DFT results

baddeleyite-type HfO₂, Ca–Ti complex (Ca_Hf–Ti_Hf), -1 charge state, S = 1/2, symmetry close to C1 by PBEsol on HSE06 geometries (remark: this charge is never the stable one) => total net spin on calcium atoms 0.01 electrons, total net spin on hafnium atoms -0.01 electrons, total net spin on oxygen atoms 1.02 electrons, total net spin on titanium atoms -0.02 electrons
beta-Ga₂O₃, Ca–Li complex (Ca_Ga–Li_Ga), net charge 0, electron spin 1/2, host Ga sites with 4 bonds to O averaging 1.84 Å and 6 averaging 2.00 Å, symmetry close to C1 by PBEsol on HSE06 geometries => total net spin on calcium atoms 0.00 electrons, total net spin on gallium atoms 0.00 electrons, total net spin on lithium atoms 0.00 electrons, total net spin on oxygen atoms 1.00 electrons